| compound | symmetry | case | method | remark | result |
|---|---|---|---|---|---|
| TaAgSb₂Te₆ | #2 | ISPIN = 1 | r2SCAN+rVV10 | - | ΔEf -0.17 eV/atom |
| NbTaZr₄N₆ | #160 | - | r2SCAN meta-GGA | - | magnetic moment per atom 0.00 μB per atom |
| AuScTe3 | R-3m | - | r2SCAN+rVV10 | - | calculated density 7.11 g cm⁻³; decomposition energy ΔEd (compound minus competing phases) 114 meV atom⁻¹; cohesive energy of the solid 3.75 eV/atom; density of states at the Fermi level 0.21 per eV per atom |
| hexagonal Nb₅Si₃ | - | (10-12) surface | r2SCAN meta-GGA | - | electron work function 4.26 eV |
| ZrMnO₃ | #73 | - | r2SCAN+U | - | elastic shear modulus 64 GPa; elastic modulus (E) 170 GPa |
| ScPdZnF₇ | #2 | - | r2SCAN meta-GGA | - | decomposition energy ΔEd (compound minus competing phases) 52 meV atom⁻¹; cohesive energy of the solid 4.43 eV/atom |
| W₂TaN₅ | #61 | - | r2SCAN meta-GGA | - | magnetic moment per atom 0.00 μB per atom |
| SiSe | #5 | - | r2SCAN+rVV10 | - | magnetic moment per atom 0.00 μB per atom |
| BeV₆Nb₂B₄ | #140 | - | r2SCAN meta-GGA | - | calculated density 6.25 g cm⁻³; cohesive energy of the solid 5.91 eV/atom; density of states at the Fermi level 0.618 per eV per atom |
| Ba5Ti2Tc2O13 | Cmcm | - | HSE06 hybrid DFT | - | computed minimum direct energy gap 1.97 eV |
| VNiNaF₇ | #74 | - | r2SCAN+U | - | calculated density 3.15 g cm⁻³ |
| Mn3Al2SiO10(OH)2 | Pm | - | r2SCAN+rVV10 | - | V/N 8.1 Å³ per atom |
| HgIn2Te3I2 | C2 | - | r2SCAN+rVV10 | - | magnetic moment per atom 0.00 μB per atom |
| AlCdSbSe | #31 | - | HSE06 hybrid DFT | - | computed minimum direct energy gap 1.48 eV |
| NaAgSn2F10·2H2O | P1 | - | r2SCAN meta-GGA | - | elastic shear modulus 11 GPa; elastic modulus (E) 29 GPa |
| Li₇SbTe₂ | #44 | - | r2SCAN meta-GGA | - | V/N 21.0 Å³ per atom |
| AuCr₂C MAX phase | - | - | r2SCAN meta-GGA | - | magnetic moment per atom 0.00 μB per atom |
| N₃H₁₂Cu₄F₁₁ | #5 | - | r2SCAN+U | - | maximum local magnetic moment 0.80 μ_B; magnetic polarization J 0.00 T; energy of the lowest non-ferromagnetic order relative to the ferromagnetic state -12 meV per magnetic atom |
| RuSnNi₂O₆ | #11 | - | r2SCAN+U+rVV10 | - | ΔEf -1.41 eV/atom |
| Cr₄B | #186 | - | r2SCAN meta-GGA | - | V/N 11.5 Å³ per atom |
| AuRu₃Sc | #13 | - | r2SCAN meta-GGA | - | ΔEf -0.33 eV/atom |
| Nb₈Si | #189 | - | r2SCAN meta-GGA | - | calculated density 8.03 g cm⁻³; decomposition energy ΔEd (compound minus competing phases) 298 meV atom⁻¹; cohesive energy of the solid 6.16 eV/atom; density of states at the Fermi level 0.79 per eV per atom |
| GaInZnS₄ | #11 | - | the Wannier-Mott model (on r2SCAN's masses and permittivity) | by the Wannier-Mott model | computed excitonic binding energy entering the optical bandgap 0.06 eV |
| Nb₃N | #11 | - | r2SCAN meta-GGA | - | V/N 15.0 Å³ per atom |